{"compound": "AlB2P2As", "space_group": "C2", "system": "(1 0 0) surface, 5.1 Å thick", "method": "vdW-DF3-opt1", "remark": "doubtful: it includes the strain energy of another functional's geometry", "E_surf [J/m^2]": 1.40}
{"compound": "InCo4S8", "space_group": "F-43m", "system": "(0 0 1) surface, 4.8 Å thick", "method": "PET-OMat-S (machine-learned potential)", "E_surf [J/m^2]": 0.28}
{"compound": "BiCuYb", "space_group": "P63mc", "system": "(10-10) surface, 7.9 Å thick", "method": "r²SCAN", "E_surf [J/m^2]": 1.00}
{"compound": "IrAg2CuAl4", "space_group": "P3m1", "system": "(11-20) surface, 8.4 Å film", "method": "r²SCAN", "remark": "doubtful: the cells may differ in a second way, such as a distortion that only some of them made, so their differences needn't come from the stated change", "E_surf [J/m^2]": 1.33}
{"compound": "Ti6CSb2", "space_group": "Fm-3m", "system": "(1 1 1) surface, 19.1 Å thick", "method": "SOGGA", "remark": "doubtful: it includes the strain energy of another functional's geometry", "E_surf [J/m^2]": 1.61}
{"compound": "Mg3SnSe4", "space_group": "I-42m", "system": "(100) surface, 12.3 Å film", "method": "PET-MAD-S 1.6 (machine-learned potential)", "E_surf [J/m^2]": 0.72}
{"compound": "Li6S2Se", "space_group": "I4/mmm", "system": "(1 0 1) surface, 4.0 Å thick", "method": "r²SCAN", "remark": "doubtful: it includes the strain energy of another functional's geometry", "E_surf [J/m^2]": 0.49}
{"compound": "ordered Mg0.2Cd0.8Se", "space_group": "Cm", "system": "(0 1 0) surface, 4.3 Å thick", "method": "PBEsol", "E_surf [J/m^2]": 0.32}
{"compound": "CdPb2Se3", "space_group": "P-3m1", "system": "(10-10) surface, 14.6 Å thick", "method": "HSE06", "E_surf [J/m^2]": 0.32}
{"compound": "Ni4PtCo4", "space_group": "I4/mmm", "system": "(1 1 0) surface, 15.9 Å thick", "method": "r²SCAN", "E_surf [J/m^2]": 2.63}
{"compound": "GaCuLa", "space_group": "P-62m", "system": "(10-10) surface, 6.1 Å thick", "method": "BEEF-vdW", "remark": "doubtful: it includes the strain energy of another functional's geometry", "E_surf [J/m^2]": 1.05}
{"compound": "BaMg2Au", "space_group": "R3m", "system": "(11-20) surface, 4.8 Å film", "method": "PBEsol", "E_surf [J/m^2]": 0.59}